Simulation summary

When the band of the skeletal bend at C bonded to three C and Ru (mixed with the skeletal bend at Ru bonded to five C and two O; the 4th highest in wavenumber of 4 such; one mode per cell) at the reacting site after the step O-H* + Ru(EtCp)(dmpd) → O-Ru(dmpd)* + EtCpH (dmpd = 2,4-dimethylpentadienyl) on hydroxylated (101) face of α-cristobalite SiO2 with 4.9 OH nm⁻² present as single silanols (1.6 nm² surface cell) is calculated with r2SCAN+rVV10 (remark: such values missed their lab check in r2SCAN+rVV10; the product may have lower forms), the ω_harm is 439 1/cm and the harmonic frequency of the deuterated isotopologue (D replacing H) is 371 1/cm.